Computed values

Formula; Symmetry; Case; Theory; Remark; ΔEf [eV]
Hf2WCr3; R-3m; Cr_Hf (q = 0), 24-site supercell, all Δμ = 0 relative to the elemental phases; r2SCAN; doubtful; 1.8
ordered Si0.5Ge0.5O2; Cmmm; V_O (q = 0) (next to 1 Ge and 2 Si), 24-site supercell, all Δμ = 0 relative to the elemental phases; r2SCAN; -; 5.2
ordered Sc3.5Ga1.5N; Cmmm; Ga_i (q = 0), 24-site supercell, all Δμ = 0 relative to the elemental phases; r2SCAN+SOC; -; 1.1
MgAu2Bi; P4/mmm; Au_Mg (q = 0), 32-site supercell, all Δμ = 0 relative to the elemental phases; MS0; doubtful: it includes the strain energy of another functional's geometry; 1.6
SnPtS3Se; C2/m; Pt_Sn (q = 0) (next to 4 S and 2 Se), 48-site supercell, all Δμ = 0 relative to the elemental phases; PET-OMAD-S (machine-learned potential); -; -0.1
CaPtPdAl2; P4/nmm; V_Ca (q = 0), 40-site supercell, all Δμ = 0 relative to the elemental phases; OFR2; doubtful: it includes the strain energy of another functional's geometry; 3.2
ordered Ga0.75Al0.25P0.25As0.75; P3m1; Ga_P (q = 0), 32-site supercell, all Δμ = 0 relative to the elemental phases; PBEsol+D3; doubtful: it includes the strain energy of another functional's geometry; 2.0
Ti3CoS6; R-3; V_S (q = 0), 30-site supercell, all Δμ = 0 relative to the elemental phases; MACE-MPA-0 (machine-learned potential); -; 2.4
RuCo3Ge3Si; R3; Si_Ru (q = 0), 32-site supercell, all Δμ = 0 relative to the elemental phases; r2SCAN+rVV10; doubtful: it includes the strain energy of another functional's geometry; 3.6
Rh4CuZnGa2; P4/mmm; neutral Zn-on-Rh antisite, 32-atom cell, from the pure elements; PET-OMat-S (machine-learned potential); -; 0.5
Ta2W2MoRu5; P2/m; V_Ta (q = 0), 30-site supercell, all Δμ = 0 relative to the elemental phases; r2SCAN; -; 1.8
In7P3As4; Imm2; neutral H interstitial, 28-atom cell, from the pure elements; PBEsol; doubtful; 1.3